HSE06 hybrid DFT run on zinc-blende silicon carbide, Mo_Si defect, net magnetization 0 μB (q = +2), 1 μB (q = +1) (remark: such energies were too low in their lab check) finished: vertical emission energy if radiative (electron capture at charge +2) = 1.27 eV, vertical photoionization energy (electron release from charge +1) = 1.93 eV, vertical emission energy if radiative (hole capture at charge +1) = 0.30 eV, vertical photoionization energy (hole release from charge +2) = 0.96 eV
HSE06 hybrid DFT run on monoclinic gallium oxide, (Hᵢ–S_O) defect complex, 3-fold Ga-coordinated O site, mean distance 1.91 Å, total magnetic moment 1 μB for q = +2 and 0 μB for q = +1 (remark: one charge is never the lowest (negative U); the pair isn't bound at some charges; such energies were too low in their lab check) finished: vertical emission energy if radiative (electron capture at charge +2) = 2.26 eV
HSE06 hybrid DFT run on HZO in Pc, (V_O–La_Zr) defect complex, 1Hf+2Zr-coordinated O site (mean 2.11 Å), net spin polarization 1 μB in the +2 charge state and 0 μB in the +1 charge state (remark: such energies were too low in their lab check) finished: vertical emission energy if radiative (electron capture at charge +2) = 3.69 eV
DD-r2SCAN run on HfO2 in Pca21, Sr on Hf's site, net spin 1 μB at charge -1 and 0 μB at charge -2 (remark: one charge is never the lowest (negative U); such values missed their lab check) finished: vertical emission energy if radiative (electron capture at charge -1) = 3.70 eV, vertical photoionization energy (hole release from charge -1) = 3.18 eV
HSE06 hybrid DFT run on α-quartz silica, Tc_Si defect, net magnetization 3 μB (q = 0), 4 μB (q = -1) (remark: such energies were too low in their lab check) finished: vertical emission energy if radiative (electron capture at charge 0) = 1.28 eV, vertical photoionization energy (electron release from charge -1) = 4.45 eV, vertical emission energy if radiative (hole capture at charge -1) = 3.37 eV, vertical photoionization energy (hole release from charge 0) = 6.54 eV
HISS run on baddeleyite (zirconia), Au_Zr defect, M_tot = 1 μ_B at q = -2, M_tot = 0 μ_B at q = -3, metastable state at q = -3 (remark: the host also self-traps holes; such values missed their lab check) finished: vertical emission energy if radiative (hole capture at charge -3) = 2.76 eV, vertical photoionization energy (hole release from charge -2) = 5.80 eV
DD-r2SCAN run on sapphire (alumina), Hg_Al defect, net magnetization 0 μB (q = -1), 1 μB (q = -2) (remark: such values missed their lab check) finished: vertical emission energy if radiative (electron capture at charge -1) = 0.22 eV, vertical photoionization energy (electron release from charge -2) = 3.10 eV, vertical emission energy if radiative (hole capture at charge -2) = 7.05 eV, vertical photoionization energy (hole release from charge -1) = 9.93 eV
r2SCAN meta-GGA run on bixbyite indium oxide, Mg_In defect, on In bonded to 6 O at 2.19 Å on average, magnetization 1 μB per cell at charge 0 and 0 μB per cell at charge -1, not the lowest-energy form at charge -1 (remark: the same atoms are lower as another defect; such energies were too low in their lab check) finished: vertical emission energy if radiative (electron capture at charge 0) = 0.52 eV